Computed values

| Formula | Space group | System | Functional | ΔE_f [eV/atom] | lab value |
|---|---|---|---|---|---|
| TaFeSi | #62 | - | DFT-LDA | -0.68 | - |
| Y31RhAg32 | #229 | - | DFT-LDA | -0.36 | - |
| Sr4Ca11CuO16 | #139 | - | r²SCAN0 | -2.92 | - |
| L12 NbZn3 | #221 | - | GGA-PBEsol | -0.18 | - |
| LaZn3Ge | #63 | - | r²SCAN+rVV10 | -0.54 | - |
| Ta12Al3BC8 | #189 | nonmagnetic calculation | r²SCAN | -0.67 | - |
| Sb2TeSe2 | #160 | - | r²SCAN+rVV10 | -0.23 | - |
| NiAl8Si7O28 | #1 | - | r²SCAN | -2.95 | - |
| Hf2ZrN | #166 | - | r²SCAN | -0.97 | - |
| Ca2Pt8P | P-6m2 | - | r²SCAN | -0.74 | - |
| wurtzite HgTe | P63mc | - | r²SCAN+rVV10 | -0.15 | HgTe (F-43m): formation enthalpy -33.9 kJ/mol, or -0.176 eV/atom (298 K) |
| K2MgF4 | I4/mmm | - | r²SCAN | -3.40 | - |
| CePt2Au3 | #44 | - | r²SCAN | -0.67 | - |
| Sr2MnZrO6 | #225 | - | r²SCAN+U | -3.12 | - |
| LaSbOSe2 | #129 | - | rev-vdW-DF2 | -1.75 | - |
| ZrIrAl | #38 | - | r²SCAN | -0.90 | - |